* yttrium tetraboride (YB4) (space group No. 127): DFT (r2SCAN) reflectance contrast between polarisations at 350 nm 6 points
* NbO2 (space group Pnma): DFT (r2SCAN) formation energy from the elements -2.63 eV per atom; vs experimental value: NbO2 (I41/a): formation enthalpy = -796.2 kJ/mol (298 K)
* CsRbZnTiO4 (space group No. 82): DFT (r2SCAN) density ρ 4.57 g/cm3, cohesive energy (E_coh) 4.74 eV per atom
* CaTiTa3V2Co2Ru4Sb7 (space group No. 160), temperature: 300, grain: 100: hybrid DFT (HSE06) lattice part of the thermal conductivity parallel to c at 300 K (Boltzmann transport theory, HSE06 hybrid DFT) 2.81 W m-1 K-1
* CuPd2O3 (space group Cccm): r2SCAN+U formation energy from the elements -0.74 eV per atom
* LiInSb4 (space group No. 62): hybrid DFT (HSE06) computed energy band gap 0.69 eV
* Ta2H3 (space group No. 167), (10-11)-oriented surface: DFT (r2SCAN) E_surf 0.62 J m-2
* CuPd4O5 (space group No. 66), temperature: 300: Boltzmann equation in r2SCAN+U (remark: without scattering by electrons or spins; metallic, and in good metals electrons carry most of the heat; the lattice part leaves out scattering by electrons, so may be too high) mean phonon thermal conductivity κ_ph at 300 K calculated using r2SCAN with a Hubbard U correction 54.3 W m-1 K-1, smallest principal value of the lattice thermal conductivity tensor at 300 K from the Boltzmann transport equation with r²SCAN+U 42.99 W m-1 K-1, κ_lat anisotropy ratio (max/min) at 300 K from BTE calculations using r2SCAN with a Hubbard U correction 1.41
* ZnBe3Se4 (space group P63mc): DFT (r2SCAN) high-frequency dielectric constant ε_∞ (r2SCAN) 5.77
* Ni7O8 (space group No. 225), gap: G0W0, wavelength: 589, thickness: 500: an independent-particle absorption spectrum (r2SCAN, shifted to G0W0's gap) computed optical absorption edge minus bandgap 0.01 eV, optical constant n at 589 nm 3.16, Δn at 589 nm 0.005
* Sr3AgHBrF3 (space group Pmmn), (001) surface: DFT (r2SCAN) IP 3.97 eV
* Li2LaGaSe4 (space group I-42m): hybrid DFT (HSE06) formation energy from the elements -1.46 eV per atom
* K2NaMoO3F3 (space group No. 146), (10-14)-oriented surface: r2SCAN+rVV10 E_surf 0.63 J m-2
* Al4As2S3 (space group Cmc21): r2SCAN+rVV10 V/N 22.4 Å³/atom
* Ca2Ge3O8 (space group No. 166): DFT (r2SCAN) modulus of rigidity 72 GPa, tensile modulus 187 GPa
* Cu6Be2Si3 (space group No. 72): DFT (r2SCAN) computed energy band gap 0.00 eV